1. tetragonal PbGe4 (I-4m2), biaxially strained by +1.2% in the (001) plane: GGA-PBEsol volume per atom 26.5 Å3/atom
2. monoclinic Nb2PdS6 (C2/m): rev-vdW-DF2 formation enthalpy -0.98 eV/atom
3. orthorhombic TiZrBa2O6 (Amm2), biaxially strained by +1.5% in the (001) plane: rigid-ion Morse (force field) (remark: doubtful) strain energy 6.267 meV/atom, average of the two in-plane principal stresses (tension taken as positive) 4.736 GPa
4. orthorhombic ordered Hf0.5Zr0.5O2 (Cmmm), biaxially strained by +1.5% in the (001) plane: GGA-PBE longest Hf–X distance (X = first-shell neighbor) 2.127 Å, lattice strain Δd/d0 of the (001) planes -0.883 %